compound  space group  case  functional  volume per atom [A^3/atom]
Pb3Hg3S2Te4  P3m1  -  PET-MAD-S 1.6 (machine-learned potential)  37.2
Ta4ZnPbC2  P-6m2  -  GGA-PBEsol  15.0
Ga5Al2P5Sb2  R3m  -  GGA-PBEsol  22.5
MoCrSb4  Cm  under biaxial strain of +1.2% in the (001) plane  PET-OMat-S (machine-learned potential)  21.4